First-principles data

O4S3Y4 (space group No. 38), temperature: 300 by r2SCAN → κph ∥ c (300 K, BTE, r2SCAN) 3.83 W/mK
ThPtSb3 (space group Pbcm) by r2SCAN → ρ 10.24 g/cm3, ΔE vs. competing phases 146 meV per atom, cohesive energy 4.57 eV per atom, total density of states (TDOS) at EF 0.42 per eV per atom
F6O2Si3 (space group No. 15) by r2SCAN with independent particles and HSE06's gap, at 589 nm → birefringence at 589 nm (if below the direct band gap) 0.603, index of refraction at λ = 589 nm (if hν is below the direct bandgap) 1.61
ClFNi2O3Se (space group No. 19), temperature: 300 by Boltzmann equation in PET-OMat, on a structure that the potential relaxed and DFT didn't → coherence fraction κC/κL at 300 K (MLIP, BTE) 23.37 %, proportion of heat-carrying phonon scattering due to 4-phonon interactions at 300 K (Peierls-Boltzmann equation, machine-learning force field) 9.8 %, phonon mean free path at 50% cumulative lattice thermal conductivity at 300 K (BTE, machine-learning potential) 13.3 nm, MLIP lattice thermal conductivity in the a direction at 300 K from the phonon BTE 2.00 W/mK, bb component of the lattice thermal conductivity tensor at 300 K (BTE with MLIP force constants) 1.69 W/mK, κL,c(300 K) from MLIP + phonon BTE 1.24 W/mK